First-principles data

Crystal  Symmetry  Functional  Energy of formation [eV per atom]
K3LiGe4  No. 62  PBE+D3(BJ)  -0.28
InAl2SbAs2  Imm2  PET-OMat-S (machine-learned potential)  -0.28